Ba3Rh7B2 [C2/m], neutral Ba vacancy (20-fold site), 36-atom cell, from the pure elements | r2SCAN+D3(BJ)+SOC (remark: doubtful: it includes the strain energy of another functional's geometry) | defect formation energy: 2.9 eV
NiCuIn4 [P4/mmm], (101) surface, 14.3 Å film | r²SCAN (remark: doubtful) | density of states N(E) averaged over approximately EF ± 0.2 eV: 0.460 states/eV per atom
LaZnNiGe2 [I-4m2], (100) surface, 6.2 Å film | PBEsol | work function: 4.0 eV
Bi1 Te3 Y4 [Cmmm, orthorhombic] | SOGGA11 | atomic volume: 30 Å³/atom
Al6 Cu2 Ir1 Ru3 [P4mm, tetragonal], neutral Ru on the Al site (RuAl) (site 4 of 6), 48-atom cell, chemical potentials of the pure elements | MACE-MPA-0 (machine-learned potential) | defect formation energy: 1.7 eV
stannite Cu2HgSiTe4 [I-42m], Mn substituting for Si, 1 in 4 | HSE06 (remark: doubtful: it includes the strain energy of another functional's geometry) | substitutional energy: 0.2 eV
Hg2 Ir1 Mo2 Ni3 [I4mm, tetragonal] | PBEsol | atomic volume: 14 Å³/atom
Ba2 Ca1 O6 Se1 [Fm-3m, cubic] | HISS+SOC | calculated Eg^dir: 5.436 eV
Cd4Se3Te [Pm], Cl substituting for Se (site 3 of 3), 1 in 12 | r²SCAN | substitutional energy: 0.5 eV
ZnTa2O6 [P42/mnm], (100) surface, 4.7 Å film | HSE06 | nearest-neighbor distance averaged over all atoms: 1.868 Å | film thickness measured between the outermost atomic centers: 4.434 Å | minimum atomic pair distance r_min: 1.831 Å
Ca2 Mg1 Sr2 [I4/mmm, tetragonal] | optB88-vdW | density of states N(E) averaged over approximately EF ± 0.2 eV: 1.078 states/eV per atom
Ge6 Ir7 Mn4 [Im-3m, cubic], Cu incorporated on the Ir sublattice (CuIr) (6-fold site), 1-in-14 replacement | r²SCAN (remark: not the ground state) | cell parameter a: 8.034 Å | average of the 6 shortest interatomic distances from the doping site: 2.467 Å | ΔV/V (per-atom volumes): -0.144 %
copper(II) tantalate [P-1, triclinic] | r2SCAN+rVV10 (remark: not the ground state; doubtful) | harmonic average of the effective mass of holes over crystal directions: 1.147 mₑ
Cu1 Ni3 Sb1 Sn2 [Cm, monoclinic] | r²SCAN | bulk modulus B: 112 GPa
scheelite-type barium molybdate(VI), (001) slab, 6.3 Å thin film | HISS | electron affinity: 2.2 eV
Pd4Si, (101) film, about 9 Å thick, with Ag for the outermost Pd | PBEsol | work function: 4.5 eV